cubic AlOs (space group Pm3̄m, cubic), V_Os–Br complex, Br neighboring 8 Al and 6 Os, vacancy creation included, reference states: Br₂(g) for added Br, elemental osmium for removed Os by PBEsol on rescaled r²SCAN geometries (remark: not checked against measurements) -> dissolution energy neglecting zero-point vibrations 3.19 eV, solution energy with zero-point vibrational energy (ZPVE) evaluated at the r2SCAN level 3.20 eV
Li interstitial in a-Ni₅₅W₄₅, largest-void insertion with ionic relaxation, mean of the per-site values by RPBE on r²SCAN geometries (remark: not checked against measurements; a learned potential made the glass) -> heat of solution relative to bulk Li 0.75 eV
orthorhombic TiSi₂ (space group Cmcm, orthorhombic), lithium substitutional on titanium (Li_Ti) by DFT (r2SCAN) (remark: not checked against measurements) -> dissolution energy of Li with elemental bulk Li and Ti as reference states 2.27 eV
orthorhombic ZrSi₂ (space group Cmcm, orthorhombic), tungsten interstitial defect (Wᵢ) by DFT (r2SCAN) (remark: not checked against measurements) -> heat of solution of W from bulk tungsten 1.90 eV
trigonal Ta₂C (space group P3̄m1, trigonal), lithium substitutional on tantalum (Li_Ta) by PBEsol on r²SCAN geometries (remark: not checked against measurements) -> dissolution energy of Li with elemental bulk Li and Ta as reference states 3.12 eV
RuSi (space group Pm-3m), Cr on Si's site by RPBE on r²SCAN geometries (remark: not checked against measurements) -> dissolution energy of Cr with elemental bulk Cr and Si as reference states 0.86 eV
orthorhombic IrSi (space group Pnma, orthorhombic), V_Si–Br complex, Br neighboring 6 Ir and 4 Si, vacancy creation included, reference states: Br₂(g) for added Br, elemental silicon for removed Si by RPBE on rescaled r²SCAN geometries (remark: not checked against measurements) -> dissolution energy neglecting zero-point vibrations 4.19 eV, solution energy with zero-point vibrational energy (ZPVE) evaluated at the r2SCAN level 4.21 eV
Y interstitial in a-W₃₆Si₁₄N₅₀, largest-void insertion with ionic relaxation, mean of the per-site values by DFT (r2SCAN) (remark: not checked against measurements; a learned potential made the glass; an estimate, as the glass settled further at some sites) -> heat of solution relative to bulk Y -2.99 eV
trigonal V₂N (space group P3̄1m, trigonal), indium substitutional on nitrogen (In_N), most stable of the symmetry-inequivalent sites, chemical-potential limits from the pure elements or the onset of spontaneous vacancies, other compounds neglected by optB86b-vdW on r²SCAN geometries (remark: not checked against measurements) -> heat of solution of bulk indium at the V-rich limit 6.19 eV, heat of solution of bulk indium at the N-rich limit 9.47 eV
Ga interstitial in a-Ta₂N, largest-void insertion with ionic relaxation, mean of the per-site values by RPBE on r²SCAN geometries (remark: not checked against measurements; a learned potential made the glass) -> heat of solution relative to bulk Ga -0.05 eV
trigonal Nb₂N (space group P3̄1m, trigonal), V_N–C complex, most stable of the inequivalent N sites, C next to 6 Nb, N vacancy formation counted, references diamond and pure N by PBEsol on rescaled r²SCAN geometries (remark: not checked against measurements) -> dissolution energy neglecting zero-point vibrations 1.33 eV
cubic AlMo₃ (space group Pm3̄n, cubic), magnesium substitutional on aluminum (Mg_Al), element-rich limits at μi = μi(pure element) or where a vacancy formation energy reaches zero, other compounds neglected by DFT (r2SCAN) (remark: not checked against measurements) -> heat of solution of bulk magnesium at the Mo-rich limit 0.91 eV, heat of solution of bulk magnesium at the Al-rich limit 1.94 eV